[PBEsol+DMFT] HfRhNi2 (P4/mmm), copper substituting for rhodium, site fraction 1/8 (remark: doubtful: differences from other cells or methods may come from unequal k-meshes, smearings or other settings): largest paramagnetic-state d-shell local moment at long times = 0.123 Bohr magnetons, largest instantaneous d-shell magnetic moment = 1.022 Bohr magnetons
[DFT-HSE06] Ca12SnSi3O4 (Im-3m): optical absorption threshold at 10 per micron = 0.692 eV, power reflection coefficient at 589 nm = 32.54 %, optical constant n at 589 nm = 2.925, Im(ñ) at 589 nm = 1.392, optical constant n at 193 nm = 1.049, Im(ñ) at 193 nm = 1.513
[LDA+SOC] Cs2WBr6 (Fm-3m), (111) surface, 6.1 Å film: E_vac − E_F = 4.33 eV
[DFT-PBEsol] CoTiRhSe4 (Cm), (010) surface, 7.0 Å film: largest local spin magnetic moment μ_spin = 0.000 Bohr magnetons
[mTASK] Al2BP3 (Imm2), (100) surface, 9.0 Å film: theoretical direct band gap = 1.917 eV
[MACE-MPA-0 (machine-learned potential)] vanadium dioxide (P-1), (010) slab, d_slab = 10.0 Å: surface energy σ = 0.55 J m⁻²
[DFT (LDA)] ordered PbSe0.4Te0.6 (I4/mmm), (100) slab, d_slab = 8.9 Å: surface energy σ = 0.36 J m⁻²
[DFT-r2SCAN] LaNiGe (P6_3/mmc), neutral vacancy on the nickel sublattice, 24-atom simulation cell, with respect to the elemental phases: formation energy = 0.80 eV
[HSE06+D3] AsSeCl (C2/m), isolated sheet, 1 monolayer: theoretical VBM–CBM gap = 1.83 eV
[DFT-r2SCAN] MgSc4Ag (P4/mmm), (110) slab, d_slab = 9.2 Å: DOS within ~0.2 eV of E_F = 1.379 states/eV per atom
[PET-MAD-S 1.6 (machine-learned potential)] niobium-germanium (Cmcm): G_Hill = 38.18 GPa, Hill-averaged Young's modulus = 105.9 GPa, maximum phonon frequency at Γ (simulation cell) = 244.5 cm^-1, Poisson's ratio ν_H in the Hill approximation = 0.387, polycrystalline longitudinal sound velocity = 4.938 km/s, polycrystalline shear wave velocity = 2.118 km/s; vs measured: Nb3Ge (Pm-3n): longitudinal speed of sound = 5.78 km/s (300 K), transverse speed of sound = 2.9 km/s (300 K)
[DFT-HSE06] SrV3O8 (C2/m), (110) slab, d_slab = 9.3 Å: ionization energy = 6.55 eV
[r²SCAN+rVV10] PdNi5 (P-3m1), (10-10) slab, d_slab = 4.4 Å: surface energy σ = 2.47 J m⁻²
[DFT-PBEsol] CuI2Br (P2_1/m), (110) slab, d_slab = 11.2 Å (remark: doubtful: a missing or small moment may come from starting with too little spin, or none): E_vac − E_F = 6.00 eV
[DFT-r2SCAN] TaWMo4RuIr (Pmm2): E_form = -0.08 eV atom⁻¹
[DFT-PBEsol] Mg2Cd3Se2Te3 (Cm): elastic Debye temperature θ_D = 178.2 K